crystal  case  functional  remark  result
α-cristobalite SiO2(101) surface with 4.9 Si-H groups per nm²  reaction Si-H* + BuSH → Si-SBu* + H2 (BuSH = butanethiol), 1.63 nm² periodic slab model  r2SCAN+rVV10  this method missed its lab check on barriers  surface reaction barrier starting from the adsorbed state 1.95 eV; TS energy relative to separated reactants 1.53 eV
bare (0001) face of alpha-phase Al2O3  etch step *OH + *OH → *O + H2O(g) (H2O forming from OH and a neighbouring OH; once the site has reacted with 2 HF), in-plane supercell area: 1.37 nm2  rev-vdW-DF2//r2SCAN+rVV10  not checked against measurements; the initial surface may have a lower form  Ea 1.40 eV; reverse barrier from the adsorbed products 0.04 eV
OH-terminated a-MoO3 (4.1 OH/nm²) as a model for molybdenum native oxide  reaction C6H6N* + H* → aniline at a full inhibitor layer of aniline (bound by aniline + OH* → C6H6N* + H2O; 2.7 per nm²), 1.46 nm² periodic slab model  r2SCAN+rVV10  this method missed its lab check on layers' densities and losses; from a constrained structure, not a true saddle; one patch of a glass that a learned potential made  Ea 0.69 eV
bare W(110)  reaction Mo(C6H6)2 → C12H11Mo* + H* (by C-H scission) at a full inhibitor layer of (dimethylamino)trimethylsilane (bound by SiMe3(NMe2) → SiC5H14N* + ½ H2; 2.0 per nm²), less one molecule per cell,, 1.48 nm² cell  optB88-vdW//r2SCAN+rVV10  not checked against measurements  surface reaction barrier starting from the adsorbed state 0.09 eV
Si(111) with one H bonded to every outermost Si atom  etch step (*Si)GeH(OH)2 + H2O(g) → *SiH + GeH(OH)3(g) (H2O breaking the last Ge-Si back bond), in-plane supercell area: 1.15 nm2  rev-vdW-DF2//r2SCAN+rVV10  r2SCAN+rVV10 missed its lab check on barriers  E(TS) − E(adsorbed state) 1.72 eV; TS energy relative to separated reactants 1.36 eV; reverse barrier from the adsorbed products 1.38 eV
bare TiN(100) slab  reaction Ru(PhEt)(Et-chd) → Ru(PhEt)* + Et-chd* (Ru(PhEt)(Et-chd) = (1-ethyl-1,4-cyclohexadiene)(ethylbenzene)ruthenium) at a full inhibitor layer of bis(dimethylamino)dimethylsilane (bound by SiMe2(NMe2)2 → SiC4H12N* + C2H6N*; 1.1 per nm²), 1.78 nm² periodic slab model  r2SCAN+rVV10  not checked against measurements; a spectator ligand has slipped on or left its metal; a structure isn't fully relaxed; from a constrained structure, not a true saddle; its electronic state is in doubt  surface reaction barrier starting from the adsorbed state 2.72 eV
otherwise clean Ge(001)-(2×1) surface  reaction SiH2* → SiH* + H* (decomposition of an adsorbed fragment; the group's H moves to a surface Ge atom that is two bonds from its site) bridging the two atoms of one dimer (Ge and Ge), 2.56 nm² simulation cell  RPBE//r2SCAN+rVV10  r2SCAN+rVV10 missed its lab check on barriers  Ea 1.27 eV; backward reaction barrier 0.94 eV
Si0.5Ge0.5(100)-(2×1), with one F on each dimer atom  etch step (*Si)GeF3 + *Si-F → *Si + *Si + GeF4(g) (GeF4 leaving, with a neighbour's F; once the site has reacted with 2 F2), site with one Ge atom initially bonded to three F (1.70, 1.74, 1.75 Å) and one Si (2.38 Å), 1.22 nm² surface cell  HSE06-D3(BJ)//r2SCAN+rVV10  r2SCAN+rVV10 missed its lab check on barriers; a higher saddle may lie on the way; a lower path may exist; one random arrangement of the alloy; other bonds change too; the saddle covers only a later part of the step  Ea 2.48 eV; max_(i<j) (Ej − Ei) along the reaction path, including desorption 2.48 eV